| crystal | system | theory | remark | q_IAO(O) in the ground state [e] |
|---|---|---|---|---|
| a-ZrO2 on a-Al2O3 | O atom (bonded to 3 Al at 1.80 to 1.95 Å and 1 Zr at 2.49 Å; 2.2 Å from the defect's centre; 1.8 Å into the amorphous Al2O3 from the interface) at an O vacancy (charge 0; 3.0 Å into the amorphous Al2O3 from the interface) in a stack | HSE06 | one small model of the interface | -0.89 |
| amorphous SiO2 on amorphous InGaZnO4 (model 2) | O atom (bonded to 2 Si at 1.61 to 1.65 Å with an angle of 142°; 2.7 Å from the defect's centre; 1.0 Å into the amorphous SiO2 from the interface) at an O vacancy with added N (charge 0; spin moment 1 μB; 1.8 Å into the amorphous SiO2 from the interface) in a stack | HSE06 | one small model of the interface | -0.91 |
| Si4O5N2/Si(001) interface | added O atom (bonded to 2 Si at 1.63 Å with an angle of 148°; 0.6 Å into the Si from the interface) at a regular Si-Si bond with added O (charge 0; 0.9 Å into the Si from the interface) in a stack | HSE06 | one small model of the interface | -0.90 |